DFT results

1. surface reaction cyclo[C(CHCH)CHCHCHCHCH](ads) → cyclo[C(CHC)CHCHCHCHCH](ads) + H(ads) on Ru(0001): harmonic transition-state theory on r2SCAN+rVV10//rev-vdW-DF2 (remark: the same calculation in rev-vdW-DF2 missed its lab check on barriers) log10 of the rate constant of the forward reaction in s⁻¹ at 200 °C 10.4, log10 of the rate constant of the forward reaction in s⁻¹ at 300 °C 10.9, log10 of the rate constant of the forward reaction in s⁻¹ at 400 °C 11.2, log₁₀(k_−1/s⁻¹), reverse step, per site with θ = 1 for each reacting adsorbate, T = 300 °C 7.5
2. N2H4* + O* → NH2NH* + OH* step on the (321) surface of Mo: harmonic transition-state theory on rev-vdW-DF2 (remark: this method missed its lab check on barriers; the barrier may be too low, as DFT didn't follow the whole path) log10 of the forward rate constant in s⁻¹ at 200 °C, per site at unit coverages 9.0, log10 of the forward rate constant in s⁻¹ at 300 °C, per site at unit coverages 9.6, log10 of the forward rate constant in s⁻¹ at 400 °C, per site at unit coverages 10.0, log₁₀(k_−1/s⁻¹), reverse step, per site with θ = 1 for each reacting adsorbate, T = 300 °C 6.4